Q: What does r²SCAN+rVV10 with HSE06 band edges give for V_Cd in ordered CdTe0.5Se0.25S0.25 (I-42m) (in the growth that favours it most) (remark: further charges may be stable)?
A: The defect formation energy with EF halfway between the VBM and CBM is 1.74 eV.

Task: estimate the DFT-HSE06 result for the SnP2S6(0001) surface (R3) (terminated by 3 S over P, from the bulk band edges).
Answer: CBM depth below vacuum 4.74 eV